Calculated properties

formula  symmetry  method  formation enthalpy [eV per atom]
La₂AsO₂  #139  SevenNet-l3i5 (machine-learned potential)  -2.71
PtI₂Br₂  #10  rVV10  -0.49